Simulation summary

Q: What does HSE06 give for NaIF in I4/mmm, No. 139?
A: The volume is 24.4 Å³ per atom.

Task: estimate the SevenNet-l3i5+D3(BJ) (machine-learned potential) result for BaSbSe2F in P21/c.
Answer: lowest optical phonon at the zone centre (negative if imaginary) 16.18 cm⁻¹

Q: What does HSE06 give for Hf4Ta4Ti7Mn in P-43m, No. 215 (on the lattice of Hf4Ta4MnRu7)?
A: The calculated band gap is 0.00 eV.

Task: estimate the r2SCAN result for CaPdSn2 in Cmcm, No. 63 (at 6 GPa).
Answer: volume 21.6 Å³ per atom

Task: estimate the HSE06 result for Ca4PS2Cl in I4/mmm.
Answer: density 2.517 g/cm³, mean distance to the nearest neighbour 2.825 Å, lattice constant a 5.729 Å, lattice constant c 11.69 Å and mean distance from the P site to its 6 nearest neighbours 2.828 Å

Task: estimate the r2SCAN result for W2Ta2C3 in C2/m.
Answer: elastic Debye temperature 488.1 K

Task: estimate the r2SCAN result for Sr3N2 in C2/m, No. 12 (-3% uniaxial strain along [100]).
Answer: electron effective mass 0.27 electron masses

Task: estimate the HSE06 result for Cr2Te3 in R-3, No. 148 (on the lattice of Ti2Te3).
Answer: calculated band gap 0.00 eV

Q: What does HSE06 give for Ba2HgSbBi in Cmc2_1, No. 36 (-0.75% biaxial strain in the (001) plane)?
A: The calculated smallest direct gap is 0.260 eV.

Task: estimate the SCAN result for In2Al10AsP7Sb4 in Cm, No. 8.
Answer: calculated band gap 0.45 eV

Task: estimate the PBEsol result for CsAgC2 in P42/mmc.
Answer: volume 29.1 Å³ per atom

Q: What does PBEsol give for BAl3P3As in P3m1, No. 156?
A: The formation energy is -0.26 eV per atom.

Task: estimate the SCAN result for YScTe in P4/nmm, No. 129.
Answer: calculated band gap 0.00 eV

Q: What does PET-OMat-S (machine-learned potential) give for MgZn5Se2Te4 in P3m1, No. 156 (+0.75% uniaxial strain along [1-100])?
A: The energy relative to the unstrained cell is 0.286 meV/atom and the uniaxial stress, positive in tension is 0.421 GPa.

Task: estimate the PBEsol result for Ag3TlGa2Se6 in I-4, No. 82.
Answer: bulk modulus 56 GPa

Task: estimate the HSE06 result for Ba2CaB2Se6 in C2/m, No. 12.
Answer: calculated smallest direct gap 2.640 eV and hole mass (harmonic mean over directions) 0.563 m_e